the reaction cyclo[CCHCHCHCHCH]* → cyclo[CCCHCHCHCH]* + H* on Al-terminated Al3Ti(110) by optB88-vdW//rev-vdW-DF2 (remark: the same calculation in rev-vdW-DF2 missed its lab check) -> barrier height from the adsorbed reactant to the transition state 0.90 eV
clean TiN (100) facet, reaction Mo(MeCp)(CO)2(NO) → O* + C8H7MoNO2* (Mo(MeCp)(CO)2(NO) = dicarbonyl(methylcyclopentadienyl)(nitrosyl)molybdenum) at a full inhibitor layer of butanethiol (bound by BuSH → C4H9S* + ½ H2; 5.6 per nm²), less one molecule per cell,, lateral cell area: 1.78 nm² by r2SCAN+rVV10 (remark: not checked against measurements; an unconfirmed saddle; the reference layer relaxed to a lower form) -> transition-state energy relative to the separated reactants 1.29 eV, ETS − EIS, with the adsorbed state as initial state (IS) 1.88 eV, TS energy on the inhibited surface relative to that on the uninhibited surface, each at its best site 3.80 eV
O-deficient site (V_O) with added F close to the a-Al2O3/a-InGaZn4O7 interface, 0.2 angstroms inside the InGaZn4O7 (amorphous) from interface 2 by HISS (remark: one site in one model; shallow levels aren't counted; includes a wider rearrangement of the stack) -> lowest-formation-energy charge state across the whole amorphous InGaZn4O7 band gap 1 e
Ga0.75Sc0.25N (wurtzite), La content 16.7% of cation sites, cell and ions relaxed to zero stress, one Ga28Sc12La8N48 SQS cell, single ferroelectric domain by PBEsol (remark: not checked against measurements) -> e33 1.74 C m⁻², e31 -0.59 C m⁻², e15 -0.46 C m⁻², effective thin-film piezoelectric coefficient e31,f -1.55 C m⁻²
(Sr, Ta) co-doped anatase TiO2 (1 Sr_Ti + 2 Ta_Ti in 16 f.u.), most stable of the configurations tested, unstressed C2 structure, axes as in ideal anatase with a ≤ b, single-domain constant-strain values at 0 K by LDA (remark: the same calculation in r2SCAN+rVV10 missed its lab check) -> average static dielectric constant 39.7, static dielectric tensor component εaa 47.0, total (electronic + ionic) dielectric constant along b 47.0, total (ionic + electronic) dielectric constant in the c direction 25.2
gaseous Ti(NH2)2(NMe2), name: diamido(dimethylamido)titanium by ωB97M-V//ωB97X-D3(BJ) (remark: not checked against measurements; a ground state's spin is unsure; spin-contaminated; the ion is at best metastable) -> adiabatic electron affinity (EA_a) -0.08 eV, vertical detachment energy of the anion 0.25 eV
4H-silicon carbide (#186), F at the C position paired with P at the Si position (F_C–P_Si), 4H polytype, charge +1, spin 1/2, on the hexagonal site of Si and the quasi-cubic site of C, about C1 symmetry, nucleus: C with 4 Si at 1.88 to 1.89 Å, 1.88 Å from the atom with the most spin by HSE06 -> ¹³C hyperfine tensor eigenvalue with the smallest absolute value 5.36 MHz, ¹³C hyperfine tensor eigenvalue with the second-largest absolute value 5.55 MHz, largest-magnitude principal value of the ¹³C hyperfine tensor 15.3 MHz, core-polarization contribution to the ¹³C isotropic hyperfine coupling constant -2.09 MHz
dissociation step O2(a) → 2 O(a) over Ru(10-15) with an adlayer of 5.9 C2H5 per nm², simulation cell of 1.35 nm² in the surface plane by harmonic transition-state theory on rev-vdW-DF2 (remark: this method missed its lab check on clean surfaces' barriers; the layer rearranges into a lower form than its reference; the layer has a lower arrangement that the search missed; the layer rearranges into a higher form than its reference, and a lower one may exist; the search may have missed a lower arrangement of the layer) -> log₁₀(k_−1/s⁻¹), reverse step, per site with θ = 1 for each reacting adsorbate, T = 300 °C -17.6
reactant complex for gas-phase oxidative addition of SiH4 to MoI4 to give MoH(SiH3)I4, on the triplet surface by ωB97X-D3(BJ) -> ΔS(298 K, 1 bar) relative to separated reactants -91.1 J/(mol K), Hirshfeld fragment charge (first reactant) 0.06 e, α minus β electron population on the first reactant's atoms 2.00
amorphous-phase InGaZnO4, H atom (neighbours Ga at 1.62 Å (which has 3 O), In at 2.21 Å (5 O); nearest O at 2.58 and 2.97 Å) at an O vacancy holding one H (charge +1; as H on metal; the missing O was bonded to 2 In and 1 Ga; nearest metals Ga at 1.8 Å, In at 2.2 Å, In at 3.0 Å, Ga at 3.7 Å and Ga at 3.7 Å) by LAK on r2SCAN geometries (remark: such values missed their lab check, which had only other elements; a learned potential made the glass) -> C_Q(²H) 0.063 MHz, electric field gradient asymmetry parameter 0.35
NO(ads) on Si-terminated WSi2(112), tetragonal phase by rev-vdW-DF2 (remark: the surface itself rearranges) -> shortest N-Si distance (adsorbate N, surface Si) 1.76 Å, shortest O-Si distance (adsorbate O, surface Si) 1.73 Å, N–O bond distance in the adsorbate 1.46 Å
β polymorph of Si3N4 with 6.0 OH and 6.0 NH per nm² on its (0001) facet, recoil ejection of H from the surface, single trajectory, H bonded to 1 surface O atom and 0.07 Å lower than the highest atom, given 7.51 eV of kinetic energy along the outward normal, 1.50 nm² supercell, T = 0 K by r2SCAN molecular dynamics -> atomic-sphere magnetic moment of the H at t = 1.43 fs 0.00 μB, atomic-sphere magnetic moment of the H at t = 2.99 fs 0.00 μB, atomic-sphere magnetic moment of the H at t = 4.86 fs 0.00 μB, atomic-sphere magnetic moment of the H at t = 8.01 fs 0.30 μB, atomic-sphere magnetic moment of the H at t = 12.76 fs 0.37 μB
gas-phase dissociation InMe2Cl → InMeCl + CH3 by B2GP-PLYP-D3(BJ)//ωB97X-D3(BJ) (remark: not checked against measurements) -> bond dissociation energy at 0 K 2.59 eV
in-layer Ti interstitial in free-standing InSe monolayer by r2SCAN+rVV10 (remark: the same atoms are lower as another defect; not checked against measurements) -> binding energy of the free neutral atom to the sheet (positive if bound) 2.85 eV
a-In–Ga–Zn–O with cation ratio In:Ga:Zn = 3:1:1, O atom (bonded to 2 In and 1 Ga; to 2 In, 1 Ga and 1 Zn without the defect; 3.53 Å from the defect) at interstitial H (charge -1; as H on metal; nearest metals In at 1.8 Å, In at 2.2 Å, Ga at 2.9 Å, In at 3.0 Å and Zn at 3.7 Å) by r2SCAN (remark: not checked against measurements; a learned potential made the glass; usually not the lowest form at this charge; includes a lasting rearrangement of the glass; without the cell's charged background, about 0.2 eV higher per unit of positive charge; with the core hole its sign may differ) -> initial-state O 1s binding energy relative to the average for oxygen in the defect-free film 0.42 eV, change in the atom's initial-state O 1s binding energy on introducing the defect -0.13 eV
sapphire (aluminum oxide), Ir interstitial (Ir_i), net magnetization 0 μB (q = -1), 1 μB (q = -2) by HSE06 (remark: the same atoms are lower as another defect) -> transition level ε(−/2−) measured from the VBM 7.12 eV, transition level ε(−/2−) measured down from the CBM 0.99 eV
O vacancy with 2 H added, near the interface between amorphous SiO2 and the amorphous InGaZnO4 beneath it (model 2), 5.7 angstroms inside the SiO2 (amorphous) from interface 2 by TASK (remark: one site in one model; a metastable level in HSE06; the same calculation in HSE06 missed its lab check) -> Fermi level above the amorphous InGaZnO4 VBM at which charge states +2 and 0 have equal formation energy 0.50 eV
gas-phase ligand exchange Cu(acac)2 + SiH3N(CH3)2 → Cu(N(CH3)2)(acac) + SiH3OC(CH3)(CHC(CH3)(O)), acac: acetylacetonate by transition-state theory with Eckart tunneling on PBE0-D3(BJ)//ωB97X-D3(BJ) (remark: not checked against measurements) -> common logarithm of the high-pressure limiting rate coefficient in cm³ molecule⁻¹ s⁻¹ at 100 °C -26.6, common logarithm of the high-pressure limiting rate coefficient in cm³ molecule⁻¹ s⁻¹ at 200 °C -24.3, common logarithm of the high-pressure limiting rate coefficient in cm³ molecule⁻¹ s⁻¹ at 300 °C -22.8, common logarithm of the high-pressure limiting rate coefficient in cm³ molecule⁻¹ s⁻¹ at 400 °C -21.7
amorphous indium zinc oxide with an atomic In:Zn ratio of 1:2, Zn atom (bonded to 4 O; 2.64 Å from the defect) at interstitial H (charge -1; as a hydroxyl; nearest metals Zn at 2.5 Å, Zn at 2.5 Å, In at 2.5 Å, Zn at 2.6 Å and Zn at 2.8 Å) by HSE06 on r2SCAN geometries (remark: such values missed their lab check; a learned potential made the glass; metals trap two of the electrons, and in HSE06 such forms are almost never as stable as charge +1) -> nuclear quadrupole coupling constant C_Q of ⁶⁷Zn 26.0 MHz
amorphous In-Zn oxide (In:Zn = 1:3), O atom (bonded to 1 In and 4 Zn at 2.00 to 2.35 Å), defect-free, quenched sample 4 by LAK on r2SCAN geometries (remark: such values missed their lab check; a learned potential made the glass) -> nuclear quadrupole coupling constant C_Q of ¹⁷O 2.50 MHz
gaseous GeH(OH)⁺, doublet, cation of: hydrido(hydroxo)germanium by ωB97X-D3(BJ) -> harmonic vibrational wavenumber (mode 1 of 6, in increasing order) 505 1/cm, harmonic vibrational wavenumber (mode 2 of 6, in increasing order) 565 1/cm, harmonic vibrational wavenumber (mode 3 of 6, in increasing order) 780 1/cm, harmonic vibrational wavenumber (mode 4 of 6, in increasing order) 854 1/cm, harmonic vibrational wavenumber (mode 5 of 6, in increasing order) 1910 1/cm, harmonic vibrational wavenumber (mode 6 of 6, in increasing order) 3802 1/cm
c-[CH(O)CHCHCHCHCH]* → CHCHCHCHCHCHO* on Rh(111) by harmonic transition-state theory on rev-vdW-DF2 (remark: this method missed its lab check on barriers) -> decadic logarithm of the forward rate coefficient in s⁻¹ at 200 °C 4.6, decadic logarithm of the forward rate coefficient in s⁻¹ at 300 °C 6.2, decadic logarithm of the forward rate coefficient in s⁻¹ at 400 °C 7.3, common logarithm of the rate constant of the back reaction in s⁻¹ at 300 °C 4.7
zinc blende Si0.5Ge0.5, native Si interstitial (Si_i), an ordered alloy, charge -1, spin 1/2, about C1 symmetry, nucleus: Si with 4 Ge at 2.38 to 2.40 Å, 5.17 Å from the atom with the most spin, the higher in isotropic coupling's size of 2 such by PBEsol on HSE06 geometries (remark: the state is in doubt; probably depends on the cell's size) -> spin density integrated over the atom's Voronoi cell 0.011 electrons
the gas-phase reaction ZrEt(OMe)3 → ZrH(OMe)3 + C2H4 by ωB97M(2)//PBE0-D3(BJ) (remark: not checked against measurements) -> one-step activation enthalpy at 298 K 139.0 kJ mol⁻¹
antipolar orthorhombic (Pbca) Hf0.5Zr0.5O2 with Ga on 6.25% of the cation sites and compensating vacancies on 1.56% of the O sites, clamped to the polar phase's (001) plane at 0% biaxial strain, in its own lowest orientation, one quasi-random Hf15Zr15Ga2O63 cell by LDA (remark: not checked against measurements) -> calculated band gap (counting any defect levels) 3.58 eV
disilicon dinitride oxide (Si2ON2) (#36), Rh at the Si position (Rh_Si) by DD-RSH-CAM -> nearest-neighbor Rh-O distance (charge state -1) 1.94 Å, Rh displacement from the ideal lattice site, charge state -1 0.38 Å, nearest-neighbor Rh-O distance (charge state -2) 1.98 Å, Rh displacement from the ideal lattice site, charge state -2 0.27 Å, nearest-neighbor Rh-N distance (charge state -3) 2.04 Å, Rh displacement from the ideal lattice site, charge state -3 0.70 Å
Mo(110) surface with a 1/2 ML (2×1) oxygen overlayer in threefold sites, Cl atom (in Cl3Ti; bonded to Ti) of the adsorbed product of the step TiCl4 → TiCl3* + Cl*, surface concentration Γ = 0.89 nm⁻² by PBEsol ΔSCF on r2SCAN+rVV10 geometries (remark: not checked against measurements; the product may have lower forms) -> Cl 2p3/2 core-level shift (CLS) from Cl bound to Ti in gas-phase TiCl4 after conversion to the vacuum scale by adding the adsorbate-free surface's work function -2.50 eV
neutral Tc atom interacting with a neutral Te atom in vacuum, unrestricted formalism, lowest electronic state obtained by scalar-relativistic CCSD(T) (remark: unlike r2SCAN's) -> twice the total spin projection (2S_z) at 1.8 Å 1
gaseous AlH by PBE0-D3(BJ) -> permanent dipole moment 0.12 D, energy of the highest-lying occupied molecular orbital -5.83 eV, calculated HOMO–LUMO gap 4.01 eV, E_ZPE 9.8 kJ mol⁻¹, S⦵(298 K) 188 J/(mol K), harmonic IR peak position of the most intense band 1635 1/cm
dissociative electron attachment to gas-phase CF3CF=CH2 forming CF3CFCH⁻ + H, parent molecule: 2,3,3,3-tetrafluoropropene by r2SCAN-D4//ωB97X-D3(BJ) (remark: not checked against measurements) -> thermochemical onset at 0 K 2.61 eV
the aqueous cleavage of the Zr-N bond of Zr(OH)3-NH2 (a cluster model of the oxidised surface of a nitride of Zr) by OH⁻, 3 further explicit waters, etchant at 1 mol/L, hydrolysis by ωB97M-V/C-PCM//B3LYP-D4 (remark: this method missed its lab check; the metal has fewer neighbors than in many solids, so may react far more easily than its film; the metal may hold too few waters; ωB97M-V's barriers on metals are below measured ones) -> Gibbs energy of activation at 25 °C taken as the largest increase from the reactants or any preceding minimum 43.6 kJ mol⁻¹, per-bond log10 TST rate (rate in s⁻¹) for 1 M etchant at T = 25 °C 5.2
gaseous GaCl(NMe2)2⁺, doublet, cation of: chlorobis(dimethylamido)gallium by ωB97X-D3(BJ) -> minimum Hirshfeld fragment spin population ρs among the NMe₂ ligands 0.03, max Hirshfeld ρ_spin (one NMe2 ligand) 0.95